DFT results

Mg₆Pd₂Cu(112̄0) [P3̄m1], 9.1 Å film / optB88-vdW (remark: doubtful) / density of electronic states g(E) within roughly 0.2 eV on either side of the Fermi level 0.382 states/eV per atom
NbMo [Fd-3m], (001) surface, 12.8 Å film / HISS / WF 3.46 eV
NiAl [I4₁/amd], neutral aluminum vacancy defect, 36-atom cell, Ni-rich / HSE (remark: doubtful: it includes the strain energy of another functional's geometry) / E_form 1.27 eV
PdCrO₄(110) [I4₁md], 4.5 Å film / DFT-LDA / magnetic moment 0.00 μB/atom
MgSc4Ir2Cu [R-3m] / GGA-PBEsol / density of electronic states g(E) within roughly 0.4 eV on either side of the Fermi level 0.662 states/eV per atom
PdZn₃(111) [Pm3̄m], 8.8 Å film / GGA-PBEsol / E_surf 1.11 J m⁻²
Y2Pt4Al3Ge [P-4m2], neutral Pt vacancy (site 1 of 3), 30-atom cell / HSE / density of electronic states g(E) within roughly 0.4 eV on either side of the Fermi level 0.363 states/eV per atom
RuRh2Pt [I4/mmm] / optB86b-vdW / calculated bandgap energy 0.00 eV
AcOBr(100) [P4/nmm], 10.7 Å film / HSE / nearest-neighbor distance averaged over all atoms 2.714 Å / slab thickness between the outermost nuclei 8.753 Å / minimum interatomic distance 2.341 Å
HfSn2S2Se4 [P3m1] / DFT-LDA / calculated largest gap near EF 0.491 eV / calculated gap between the highest occupied and lowest unoccupied levels 0.491 eV
Zr₄AsN₂S [P6̄m2] / r2SCAN+SOC / density of electronic states g(E) within roughly 0.4 eV on either side of the Fermi level 0.347 states/eV per atom
scheelite-type LuVO₄ [I4₁/a], copper-for-vanadium substitution, 1 in 4 / r²SCAN / calculated largest gap near EF 1.909 eV / calculated gap between the highest occupied and lowest unoccupied levels 0.190 eV [expt.: undoped LuVO4 (I41/amd): band gap 3.8 eV (single crystal)]
TiAu₂ [I4/mmm] / r2SCAN+D3(BJ)-ATM / density of electronic states g(E) within roughly 0.4 eV on either side of the Fermi level 0.503 states/eV per atom / spin polarisation in the vicinity of the Fermi level 42.80 % / largest atomic spin magnetic moment 0.466 μ_B
melilite-type Sr₂MnSi₂O₇, neutral silicon vacancy defect, 48-atom cell, from the pure elements / GGA-PBEsol / E_form 8.09 eV
ZrTi2SnSe8 [P2/m] / rev-vdW-DF2 / heat of formation -0.95 eV/atom
MgCuP [P6₃/mmc], gallium-for-magnesium substitution, 1 in 24 / r²SCAN / lattice parameter a 3.897 Å / lattice parameter c 7.105 Å / doped-site bond distance d_avg, averaged over the 12 nearest neighbours 2.928 Å / change in average atomic volume 0.621 %